Simulation summary

formula	space group	functional	ΔE_f [eV per atom]
Yb2Cr2C3	C2/m, No. 12	DFT (r2SCAN)	-0.25